First-principles data

the reaction Mo(CH2CHCH2)Cp(CO)2* + O* → Mo(CH2CHCH2)Cp(CO)* + CO2* on Mo(110) precovered with 4.6 O per nm², 1.75 nm² cell
functional: rev-vdW-DF2
remark: this method missed its lab check on clean surfaces' barriers; the barrier may be too high, as the path starts above the reactants' lowest state; the clean surface's cell may differ in width
ΔΔE_TS (covered − clean, each vs. gas phase): 1.26 eV

reaction N2O* → NO* + N* on Ru(0001) precovered with 1.3 DMPD per nm², 1.59 nm² cell, dmpd: 2,4-dimethylpentadienyl
functional: optB88-vdW//rev-vdW-DF2
remark: the same calculation in rev-vdW-DF2 missed its lab check on clean surfaces' barriers; the clean surface's value is doubtful; the clean surface's cell may differ in width
ΔΔE_TS (covered − clean, each vs. gas phase): -0.18 eV